DFT results

formula	space group	functional	result
Cr1 Ga1 Nb1	Amm2	r²SCAN	number of 4d electrons per niobium atom in filled states 4.2; occupied Nb 4d band center relative to the Fermi level -1.89 eV; number of 3d electrons per chromium atom in filled states 5.0; occupied Cr 3d band center relative to the Fermi level -2.05 eV; number of 4s electrons per gallium atom in filled states 1.0; occupied Ga 4s band center relative to the Fermi level -7.42 eV
C1 Pd1 Ti3	I4/mcm	r²SCAN	resistivity × MFP, worst axis 24.2 ×10⁻¹⁶ Ω m²
Ta2VRu	P4/mmm	r²SCAN	ε_2^inter(0.5 eV) 62; ε_2^inter(0.75 eV) 51; ε_2^inter(1 eV) 47; ε_2^inter(1.25 eV) 39; ε_2^inter(1.5 eV) 30; ε_2^inter(2 eV) 21
Ti2Nb10InSn3	Pmmm	r²SCAN	number of 3d electrons per titanium atom in filled states 2.8; occupied Ti 3d band center relative to the Fermi level -1.21 eV; number of 4d electrons per niobium atom in filled states 4.3; occupied Nb 4d band center relative to the Fermi level -1.79 eV; number of 5s electrons per indium atom in filled states 1.1; occupied In 5s band center relative to the Fermi level -6.53 eV
La2 O1 Se2	Ibam	r²SCAN	bulk modulus 74 GPa
Ti2MnCoIr2Ga2	P-4m2	r²SCAN	resistivity × MFP, worst axis 29.3 ×10⁻¹⁶ Ω m²; transport spin polarization P_t 53 %
NbAs	I41md	r²SCAN	V_zz at the Nb nucleus -1.64 ×10²¹ V/m²; Nb quadrupolar asymmetry parameter η_Q 0.94; magnitude of e²qQ/h at the Nb site 12.7 MHz; highest zero-field quadrupole resonance frequency of the Nb nuclei 1.96 MHz; V_zz at the As nucleus 2.67 ×10²¹ V/m²; As quadrupolar asymmetry parameter η_Q 0.35
AcPd2Al3	P6/mmm	r²SCAN	resistivity × MFP, worst axis 15.7 ×10⁻¹⁶ Ω m²
Ba1 O6 Ta1 Te1	P-31c	r²SCAN	minimum Ta–O interatomic distance 2.00 Å; minimum Te–O interatomic distance 2.04 Å; minimum Ba–O interatomic distance 2.75 Å
Ca1 Cl8 K6	Fm-3m	r2SCAN+rVV10	cell volume per atom 31.8 Å3/atom
Ba1 In2 Sn2	I4/mmm	r²SCAN	average Bader volume of Ba 31.5 Å^3; average Bader volume of In 28.9 Å^3; average Bader volume of Sn 35.5 Å^3
C2H5KN3O3PS2	P-1	r2SCAN+rVV10	effective mass of holes at 5° to the a-axis 5.3 m0; hole effective mass m_h* at 21° to the [011] axis 14 m0; hole effective mass m_h* at 7° to the [01−1] axis 50 m0